Simulation summary

PBE gives a neutral gallium vacancy (site 2 of 3) in ordered Ga0.375Al0.625P0.5Sb0.5 (R3m) (48 atoms per supercell) an average nearest-neighbor outward relaxation at the defect site of -0.348 Å and a greatest distance moved by any host atom of 0.427 Å. PBEsol predicts that a neutral magnesium vacancy in Mg2LaTe3F (P-6m2) ((0001) biaxial strain ε = +1.6% (indexed on the ordered crystal's axes), 28 atoms per cell) has an average nearest-neighbor outward relaxation at the defect site of -0.019 Å and a greatest distance moved by any host atom of 0.199 Å. PBEsol gives a neutral nitrogen vacancy in Zr4Al2CN (P-3m1) (32 atoms per supercell) an average nearest-neighbor outward relaxation at the defect site of 0.061 Å and a greatest distance moved by any host atom of 0.062 Å. PBE+D3(BJ) predicts that a neutral W vacancy in WMoTe4 (P21/m) (24-atom cell) has an average nearest-neighbor outward relaxation at the defect site of -0.004 Å and a greatest distance moved by any host atom of 0.431 Å. PBEsol predicts that a neutral gold vacancy (2-fold site) in Au2PbP2 (Cmcm) (30 atoms per supercell) has an average nearest-neighbor outward relaxation at the defect site of -0.200 Å and a greatest distance moved by any host atom of 0.211 Å. PBE+D3(BJ) predicts that neutral antisite selenium on the sulfur sublattice (site 2 of 3) in TiSn2S3Se3 (P3m1) (36 atoms per supercell) has an average nearest-neighbor outward relaxation at the defect site of 0.025 Å and a greatest distance moved by any host atom of 0.063 Å. PBEsol gives a neutral Fe vacancy in CuFeSe2 (P-42m) (32-atom cell) an average nearest-neighbor outward relaxation at the defect site of -0.051 Å and a greatest distance moved by any host atom of 0.072 Å. PBEsol gives neutral antisite silicon on the tungsten sublattice (next to 2 Ge and 8 Si) in ordered WGe0.5Si1.5 (Pm) (24 atoms per supercell) an average nearest-neighbor outward relaxation at the defect site of 0.022 Å and a greatest distance moved by any host atom of 0.187 Å. PBEsol predicts that a neutral oxygen vacancy (next to 5 Mg and 1 Zn) in Mg2ZnO3 (P21/m) (24 atoms per supercell) has an average nearest-neighbor outward relaxation at the defect site of -0.019 Å and a greatest distance moved by any host atom of 0.486 Å. r2SCAN predicts that a neutral silicon vacancy (site 1 of 2) in ordered Sn0.2Si0.3Ge0.5 (Cm) (30 atoms per supercell) has an average nearest-neighbor outward relaxation at the defect site of -0.352 Å and a greatest distance moved by any host atom of 0.407 Å. PBEsol predicts that neutral antisite mercury on the cadmium sublattice in ordered Cd0.5Hg0.5S0.5Se0.5 (R3m) (28 atoms per supercell) has an average nearest-neighbor outward relaxation at the defect site of 0.019 Å and a greatest distance moved by any host atom of 0.028 Å. PBE predicts that neutral antisite arsenic on the bismuth sublattice in InGaAsBi (R3m) (28 atoms per supercell) has an average nearest-neighbor outward relaxation at the defect site of -0.193 Å and a greatest distance moved by any host atom of 0.196 Å. PBEsol predicts that a neutral tin vacancy in ordered Sn0.25Si0.25Ge0.5 (P3m1) (36 atoms per supercell) has an average nearest-neighbor outward relaxation at the defect site of -0.657 Å and a greatest distance moved by any host atom of 0.760 Å. PBEsol gives neutral antisite antimony on the copper sublattice in La2PdCuSb4 (P-4m2) (32 atoms per supercell) an average nearest-neighbor outward relaxation at the defect site of 0.321 Å and a greatest distance moved by any host atom of 0.386 Å. PBE predicts that neutral antisite tellurium on the mercury sublattice in ordered Cd0.5Hg0.25Zn0.25Te (I-4) (40 atoms per supercell) has an average nearest-neighbor outward relaxation at the defect site of 0.168 Å and a greatest distance moved by any host atom of 0.324 Å. PBE gives a neutral oxygen vacancy (next to 1 Ge and 2 Si) in ordered Ge0.5Si0.5O2 (P21212) (24 atoms per supercell) an average nearest-neighbor outward relaxation at the defect site of -0.046 Å and a greatest distance moved by any host atom of 0.516 Å. PBE predicts that neutral antisite aluminum on the antimony sublattice in Al3AsSb2 (Cm) (biaxially strained by -1% in the (001) plane, cell of 30 atoms) has an average nearest-neighbor outward relaxation at the defect site of -0.085 Å and a greatest distance moved by any host atom of 0.204 Å. r2SCAN+D3(BJ) predicts that a neutral selenium vacancy (site 4 of 6) in HfTaSe3Te (Pm) (24 atoms per supercell) has an average nearest-neighbor outward relaxation at the defect site of -0.056 Å and a greatest distance moved by any host atom of 0.088 Å. PBEsol predicts that a neutral silicon vacancy (next to 4 Ge, 1 Si and 5 W) in W3Ge2Si4 (Fmm2) (27 atoms per supercell) has an average nearest-neighbor outward relaxation at the defect site of -0.018 Å and a greatest distance moved by any host atom of 0.209 Å. PBEsol gives a neutral silicon vacancy (next to 4 Ni) in CoNi3Si8 (Cmmm) (24 atoms per supercell) an average nearest-neighbor outward relaxation at the defect site of 0.033 Å and a greatest distance moved by any host atom of 0.059 Å. PBE gives a neutral fluorine vacancy in ReO3-type AlF3 (32 atoms per supercell) an average nearest-neighbor outward relaxation at the defect site of -0.023 Å and a greatest distance moved by any host atom of 0.034 Å. PBE predicts that a neutral silicon vacancy (site 4 of 5) in ordered Si0.5Ge0.5 (Imm2) (50 atoms per supercell) has an average nearest-neighbor outward relaxation at the defect site of -0.163 Å and a greatest distance moved by any host atom of 0.267 Å. PBE gives a neutral F vacancy in rutile MnF2 (P42/mnm) (24-atom cell) an average nearest-neighbor outward relaxation at the defect site of -0.103 Å and a greatest distance moved by any host atom of 0.122 Å. PBEsol predicts that a neutral oxygen vacancy (site 4 of 5) in In2GeSiO7 (Cm) (33 atoms per supercell) has an average nearest-neighbor outward relaxation at the defect site of -0.147 Å and a greatest distance moved by any host atom of 0.201 Å. r2SCAN predicts that neutral antisite yttrium on the indium sublattice in YSc2InN4 (P2/m) (32 atoms per supercell) has an average nearest-neighbor outward relaxation at the defect site of 0.007 Å and a greatest distance moved by any host atom of 0.034 Å. r2SCAN gives a neutral silicon vacancy (site 1 of 5) in Sn6GeSi5 (P1) (24 atoms per supercell) an average nearest-neighbor outward relaxation at the defect site of -0.468 Å and a greatest distance moved by any host atom of 2.055 Å. PBE gives a neutral selenium vacancy in Bi2O2Se (I4/mmm) (25 atoms per supercell) an average nearest-neighbor outward relaxation at the defect site of 0.012 Å and a greatest distance moved by any host atom of 0.048 Å. PBE+D3(BJ) predicts that a neutral antimony vacancy (site 4 of 6) in Sb6SeTe8 (P1) (30 atoms per supercell) has an average nearest-neighbor outward relaxation at the defect site of -0.081 Å and a greatest distance moved by any host atom of 0.206 Å. PBE predicts that neutral antisite mercury on the zinc sublattice (site 1 of 3) in ordered Hg0.5Zn0.5S (Cm) (36 atoms per supercell) has an average nearest-neighbor outward relaxation at the defect site of 0.178 Å and a greatest distance moved by any host atom of 0.201 Å. PBEsol gives a neutral nitrogen vacancy (site 3 of 4) in Ge2SiN4 (R3m) (28 atoms per supercell) an average nearest-neighbor outward relaxation at the defect site of -0.033 Å and a greatest distance moved by any host atom of 0.172 Å. PBE gives a neutral molybdenum vacancy in MoB4 (Immm) (25 atoms per supercell) an average nearest-neighbor outward relaxation at the defect site of -0.055 Å and a greatest distance moved by any host atom of 0.087 Å. r2SCAN gives a neutral platinum vacancy in Pt (27 atoms per supercell) an average nearest-neighbor outward relaxation at the defect site of -0.066 Å and a greatest distance moved by any host atom of 0.066 Å.